| compound | space group | system | theory | remark | result |
|---|---|---|---|---|---|
| ScAlO3 | #12 | - | RPBE | doubtful | average electron effective mass 1.50 m0 |
| Ti2Sn3S10 | C2/m | sheet, 1 layer | MACE-MPA-0+D3(BJ) (machine-learned potential) | - | E_f -0.76 eV atom⁻¹ |
| In6Ga2Se6TeS | - | free-standing 2D crystal | DFT (PBEsol) | - | calculated E_gap 1.62 eV |
| W3MoTe8 | Pmm2 | neutral W vacancy (site 1 of 3), 24-atom cell, from the pure elements | rev-vdW-DF2 | - | formation energy 2.37 eV |
| Sc2Ta2AlGa3Si4 | #5 | - | DFT (PBEsol) | doubtful: it includes the strain energy of another functional's geometry | mixing energy relative to ScTaGa2Si2 and ScTaAl2Si2 in the C2 structure 0.569 meV/atom |
| InGaSeTe(100) surface | #5 | 12.7 Å thick layer | DFT (LDA) | - | CBM depth below vacuum 4.49 eV |
| Ge3Si3N8 | Pm | Al substituting for Ge (site 2 of 3), 1 in 6 | DFT (PBE) | - | a 7.877 Å; b-axis length 3.010 Å; cell parameter along the c axis 7.907 Å; average distance from the dopant site to its 4 nearest neighbors 1.846 Å; relative change in volume per atom 0.216 % |
| In5AlN6 | #156 | S dopant on a N site (site 4 of 6), 1 of 24 replaced | MACE-MPA-0 (machine-learned potential) | - | substitution energy 0.20 eV |